{"compound": "Sn₃Ge₅Se₈", "space_group": "Cm", "system": "ordered Cm structure with 25% unlike-atom pairs", "method": "DFT-LDA", "remark": "doubtful: it includes the strain energy of another functional's geometry", "formation energy [eV/atom]": -0.31}
{"compound": "Ca₂Hf₇O₁₆", "space_group": "R3̄", "method": "r²SCAN", "formation energy [eV/atom]": -3.86}
{"compound": "YNbO₄", "space_group": "I4₁/amd", "method": "r²SCAN", "formation energy [eV/atom]": -3.40}
{"compound": "HgAlBr₄", "space_group": "P1̄", "method": "r2SCAN+rVV10", "formation energy [eV/atom]": -1.22}
{"compound": "C₆H₂Br₄", "space_group": "P2₁/c", "method": "r2SCAN+D3(BJ)", "formation energy [eV/atom]": -0.03}
{"compound": "La₃LuNi₄Sn₂", "space_group": "Amm2", "method": "HSE", "remark": "doubtful: it includes the strain energy of another functional's geometry", "formation energy [eV/atom]": -0.58}
{"compound": "C₇H₅IO₂", "space_group": "P2₁", "method": "MS-PBEl", "remark": "doubtful: it includes the strain energy of another functional's geometry", "formation energy [eV/atom]": -0.17}
{"compound": "ZrZn₂Ga", "space_group": "P6₃/mmc", "method": "r2SCAN-L", "remark": "doubtful: it includes the strain energy of another functional's geometry", "formation energy [eV/atom]": -0.14}